{"formula": "HfMoW2Si4", "sg": "Pmmm", "xc": "r2SCAN", "calculated band gap [eV]": 0.00}
{"formula": "MgZn2F6", "sg": "P-31m", "xc": "r²SCAN+SOC", "calculated band gap [eV]": 5.22}
{"formula": "TaWCoAl₆", "sg": "#3", "xc": "vdW-DF-cx", "calculated band gap [eV]": 0.00}
{"formula": "C₄H₄Cl₂", "sg": "#2", "case": "under an applied pressure of 3 GPa", "xc": "rVV10", "calculated band gap [eV]": 2.09}